{"compound": "La4Au3Li", "space_group": "Pmm2, No. 25", "method": "r²SCAN", "lattice constant a [Å]": 4.007, "lattice constant b [Å]": 4.847, "lattice constant c [Å]": 11.56, "density [g/cm³]": 8.533, "mean distance to the nearest neighbour [Å]": 3.084}